compound  system  theory  remark  ⁹¹Zr dipolar hyperfine term T (A∥ = a_iso + 2T) [MHz]
baddeleyite (zirconia)  point defect Mn(Zr), charge -2, spin 5/2, about C1 symmetry, nucleus: Zr with 7 O at 1.97 to 2.33 Å, 3.85 Å from the atom with the most spin  PBEsol on HSE06 geometries  hardly checked against measurements for such a metal; the isotropic part lacks core polarization  -0.24